MACE-MPA-0 (machine-learned potential) run on Pd4VTi in C2/m finished: E_form = -0.44 eV per atom
MACE-MPA-0 (machine-learned potential) run on MoCo2IrSi5 in Cm finished: E_form = -0.36 eV per atom
r2SCAN run on W8Ta2Hf in C2/m finished: E_form = -0.03 eV per atom
vdW-DF2 run on GaFe4Sc5 in P4/mmm finished: E_form = -0.26 eV per atom
HSE06 run on Ta3ZrO6 in R-3 finished: E_form = -2.80 eV per atom
HSE06 run on BiKSTe in R3m finished: E_form = -0.73 eV per atom
BEEF-vdW run on Sc4IrNi2Zn in R-3m (remark: doubtful: it includes the strain energy of another functional's geometry) finished: E_form = -0.62 eV per atom
PBEsol run on Hg7S2Se2Te3 in R3m finished: E_form = -0.14 eV per atom
MACE-MPA-0 (machine-learned potential) run on Ge6Se5Te in C2/m finished: E_form = -0.19 eV per atom
r2SCAN+D3(BJ) run on Al3Ru2La3 in C2/m finished: E_form = -0.46 eV per atom
PET-OMat-S (machine-learned potential) run on SnNiPd2 in P4/mmm finished: E_form = -0.37 eV per atom
r2SCAN run on MgSbAlTe4 in I-4 finished: E_form = -0.43 eV per atom
LDA run on Y6Sc2CN in P4/mmm (remark: doubtful: it includes the strain energy of another functional's geometry) finished: E_form = -0.35 eV per atom
SevenNet-0 (machine-learned potential) run on BeCd7S6Se2 in P3m1 finished: E_form = -0.63 eV per atom
HSE06 run on PtCoCd2N in P4/mmm finished: E_form = 0.29 eV per atom
r2SCAN run on ordered In0.25Ga0.75Ni in R-3m finished: E_form = -0.29 eV per atom
PET-OMat-S (machine-learned potential) run on HfZrTa6Ge4 in Amm2 finished: E_form = -0.41 eV per atom
HSE06 run on AlMoTi2 in P4/mmm finished: E_form = -0.38 eV per atom
BLYP run on CoVO4 in P2/c (remark: doubtful: it includes the strain energy of another functional's geometry) finished: E_form = -1.93 eV per atom
PET-OMat-S (machine-learned potential) run on Hf2Cu2GaSiAs2 in P-4m2 finished: E_form = -0.47 eV per atom
HSE06 run on AlZnZr2 in Pmmm finished: E_form = -0.37 eV per atom
SevenNet-0 (machine-learned potential) run on RbNa2Au3BiP in R3m (remark: doubtful: it relaxed to a cell whose proportions differ from the given one's by over 8%) finished: E_form = -0.38 eV per atom
r2SCAN run on PdPt2Fe3 in Imma, FM spin arrangement finished: E_form = -0.27 eV per atom
MACE-MPA-0 (machine-learned potential) run on stillwellite-type calcium borophosphate finished: E_form = -2.82 eV per atom
PBEsol run on Bi4LiPt3Sr2 in P-4m2 finished: E_form = -0.59 eV per atom
PBEsol run on PbLi2GeS3Se in Cc finished: E_form = -0.81 eV per atom
WC run on Ni6PdCo in P4/mmm (remark: doubtful: it includes the strain energy of another functional's geometry) finished: E_form = 0.02 eV per atom
PET-OMAD-S (machine-learned potential) run on AuPdTa6 in P4/mmm finished: E_form = -0.11 eV per atom
PBEsol run on Cs2PoI6 in Fm-3m finished: E_form = -1.08 eV per atom
PET-MAD-S 1.6 (machine-learned potential) run on Cu2ZnGeS4 in Ama2 finished: E_form = -0.49 eV per atom
vdW-DF-C09 run on Co2NiPd in P21/m (remark: doubtful: it includes the strain energy of another functional's geometry) finished: E_form = 0.07 eV per atom
vdW-DF-cx run on TeAsBr in P3m1 finished: E_form = -0.49 eV per atom